With r2SCAN on r2SCAN+rVV10 geometries, we obtain for an O atom (in CH2O2; bonded to C, and to Si of the surface; accepting an H bond from O) of reacted HCOOH (turned into C2H5O2 (with CH3 from the slab, on Si)) on α-cristobalite SiO2(101) slab terminated by 2.4 Me3SiO and 2.4 OH groups per nm² of surface (coverage 0.61 per nm²) (remark: one of several forms of this termination; other products may be lower) a Bader charge of O (ground state) of -1.39 e, a Bader charge of O (with the core hole, counting its charge) of -0.80 e and an adsorbate's gain of Bader electrons with the core hole (which overstates the charge transfer) of 0.35.

With r²SCAN, we obtain for Ta on Hf's site in monoclinic HfO2 (P21/c) (charge +1) a Bader charge of O (one atom 1.9 Å from the defect's centre) of -1.25 e, a Bader charge of O (one atom 2.0 Å from the defect's centre) of -1.25 e, a Bader charge of O (mean over 3 atoms 2.1 Å from the defect's centre) of -1.30 e, a Bader charge of O (mean over 2 atoms 2.2 Å from the defect's centre) of -1.33 e, a Bader charge of Hf (one atom 3.3 Å from the defect's centre) of 2.65 e and a Bader charge of Hf (mean over 3 atoms 3.4 Å from the defect's centre) of 2.65 e.

With r²SCAN, we obtain for a pair made of a native O interstitial and substitutional Si on the Al site (O_i–Si_Al) in α-Al2O3 (charge -1) a Bader charge of O (one atom 4.0 Å from the defect's centre) of -1.65 e, a Bader charge of O (mean over 2 atoms 4.1 Å from the defect's centre) of -1.67 e, a Bader charge of Al (one atom 4.2 Å from the defect's centre) of 2.51 e, a Bader charge of O (one atom 4.4 Å from the defect's centre) of -1.66 e, a Bader charge of O (one atom 5.2 Å from the defect's centre) of -1.67 e and a Bader charge of O (mean over 2 atoms 6.3 Å from the defect's centre) of -1.66 e.